Computed values

Compound; Symmetry; Case; Theory; Result; observed
CsCl-type CuY; -; -; PBE+D3; average volume per atom 20.1 Å^3/atom; -
NaInTe2; I4/mcm; on the r2SCAN+rVV10 structure; LC-ωPBE; computed VBM–CBM gap 5.63 eV; -
chalcopyrite ZnSnAs2; I-42d; -; HSE; "shear modulus (isotropic average) 35.5 GPa; Young's modulus (isotropic average) 89.2 GPa; effective isotropic Poisson ratio 0.256; single-crystal elastic constant C11 92.0 GPa; single-crystal elastic constant C12 45.0 GPa; single-crystal elastic constant C13 45.1 GPa"; Young's modulus 98 GPa
tarapacaite (CrK₂O₄); -; -; r²SCAN0; ω_max(Γ) with LO-TO splitting 1039 cm⁻¹; -
CSnTi₂ MAX phase; P6₃/mmc; -; HSE06+D3; "single-crystal elastic constant C33 328 GPa; single-crystal elastic constant C44 127 GPa; single-crystal elastic constant C66 112 GPa"; -
BaNaO₉P₃; P2₁2₁2₁; using the r²SCAN-relaxed structure; PBE0; computed direct band gap 8.22 eV; -
BBr₃O₇Pb₇; C2/c; using the r²SCAN-relaxed structure; r²SCAN with independent particles and HSE06's gap, where absorption reaches 1 per μm; computed optical gap E_opt 3.31 eV; -
Cl₃Re; R-3m; -; vdW-DF3-opt2; "unit-cell parameter a 10.206 Å; cell parameter along the c axis 20.182 Å"; a = 10.33, c = 20.36 Å (single crystal, high-temperature form, hexagonal axes, X-ray diffraction)